According to PET-OMAD-S (machine-learned potential), ordered Zn0.5Cd0.5N6 (P1, #1) (remark: doubtful: the cell and its end members may not have kept one structure) has an energy of mixing from ZnN6 and CdN6 in the C2 structure of 0.434 meV/atom.